[TASK] Ge dangling bond (backed by two Si and one Ge) with added OH near the interface of SiO2 on relaxed Si0.75Ge0.25(001), Si0.75Ge0.25 side of interface 1, d = 0.9 Å (remark: one site in one model; one charge is only metastable; a lower structure may be missing; the passivant also bonds to other atoms; its rebonding leaves an atom further out short of a bond; the same calculation in HSE06 missed its lab check): energy of the +2/+1 transition level relative to the valence-band edge of Si0.75Ge0.25 = -0.38 eV, energy of the +2/0 transition level relative to the valence-band edge of Si0.75Ge0.25 = -0.65 eV, energy of the +1/0 transition level relative to the valence-band edge of Si0.75Ge0.25 = -0.91 eV